DFT results

zinc blende ZnSe, complex of interstitial H and a Se-site vacancy, charge +1, C2v symmetry, atom: the defect's H, with 2 Zn as neighbours by r²SCAN => bond angle θ(Zn-H-Zn) 140 deg